Formula & Space group & Case & Theory & Result \\
\hline
indium tungsten oxide In$_{6}$WO$_{12}$ & R$\bar{3}$ & under biaxial strain of +1.6% in the (10$\bar{1}$0) plane & DFT (PBEsol) & CBM effective mass 0.23 m_e \\
La-Ni-Cu compound La$_{2}$NiCu & Amm2 & shear strain of +6.75% between the [100] and [001] directions & r2SCAN meta-GGA & ⟨d$_{NN}$⟩ 2.781 Å; shortest Ni–neighbor distance in the first coordination shell 2.637 Å; largest Ni–ligand distance in the first coordination shell 3.422 Å \\
Al5As3Se3 & Pmm2 & - & SevenNet-0 (machine-learned potential) & minimum optical phonon frequency ω$_{min}$ at the Γ point (imaginary modes negative) 41.24 cm^-1 \\
Cu-Bi compound Cu$_{3}$Bi & P6$_{3}$/mmc & - & r2SCAN meta-GGA & ρ 10.37 g cm⁻³; ⟨d$_{NN}$⟩ 2.606 Å; a 5.963 Å; c-axis length 4.157 Å; average nearest-neighbor distance at the 12-coordinate Bi site 2.936 Å \\